Computed values

low-density a-InGaZnO4 (ρ = 5.24 g/cm³), O atom (bonded to 1 In, 1 Ga and 1 Zn; 3.17 Å from the defect) at interstitial H (charge -1; as H on metal; nearest metals Ga at 1.5 Å, Ga at 2.8 Å, Zn at 3.0 Å, Ga at 3.1 Å and Zn at 3.7 Å) by HSE06 on r2SCAN geometries (remark: such values missed their lab check; a learned potential made the glass; usually not the lowest form at this charge) => NQCC C_Q for ¹⁷O 4.49 MHz